When Sb1 Te2 (space group C2/m) (at the lattice parameters of AsTe₂) is calculated with GGA-PBEsol (remark: without LO-TO splitting), the top optical phonon is 162 cm-1.